| compound | space group | case | theory | result |
|---|---|---|---|---|
| triclinic C12H10Cl2HgN2O4 | #2 | (001) in-plane biaxial strain of -3% | LDA | conduction-band effective mass 4.38 m_0 |
| monoclinic Hf1 Pd3 Si4 | #6 | - | GGA-PBEsol | N(E) within ~0.2 eV of E_F 0.338 states/eV per atom |